Simulation summary

r²SCAN+U+rVV10 run on LiMnO(AsO4) (P-1) finished: ΔHf = -1.8 eV/atom
r²SCAN+U run on RbCoCl4 (I41/a) (remark: the magnetic order is undecided) finished: largest atom-resolved magnetic moment = 2.88 μ_B, μ_0M_s = 0.00 T, energy gain of the FM state over the most stable alternative spin configuration = 0.0 meV per magnetic atom
r²SCAN+rVV10 run on Ta2SeI6 (No. 2) finished: cell volume per atom = 36 A^3/atom
r²SCAN+rVV10 run on CsCu3S2 (No. 12) finished: ΔHf = -0.6 eV/atom
PBE run on La2MoO6 (Fm-3m) finished: volumetric mass density = 6.54 g/cc, signed distance to the hull of all other phases (positive above) = 323 meV per atom, atomization energy per atom = 6.35 eV/atom
HSE06 run on CoFe2CrO6 (No. 146) finished: magnetic moment per atom = 0.7 μB/atom
HSE06 run on Cs2BaTe2 (No. 164) finished: computed minimum direct energy gap = 2.89 eV
r2SCAN run on CaZn2F6 (No. 41) finished: volumetric mass density = 4.34 g/cc, atomization energy per atom = 4.27 eV/atom